{"compound": "alpha-quartz silicon(IV) oxide", "system": "H–S defect pair (Hᵢ–S_{O}), total magnetic moment 1 μB for q = +2 and 0 μB for q = +1, metastable configuration at q = +1", "method": "HISS", "remark": "the same atoms are lower as another defect; the pair isn't bound at some charges; such barriers missed their lab check, and real ones can be far lower", "hole capture barrier E_b (classical, CCD, initial charge state q = +1) [eV]": 0.02, "hole capture barrier from Marcus theory (initial charge state +1) [eV]": 0.02}
{"compound": "diamond(100)-(2×1), with one H on each dimer atom, after replacing 7.9 H per nm² by F", "system": "lateral cell area of 1.01 nm²", "method": "r²SCAN+rVV10", "average Bader charge on added F atoms coordinated to 1 C [e]": -0.68, "mean length of the F-C bonds formed by added F with C coordination number 1 [angstrom]": 1.383}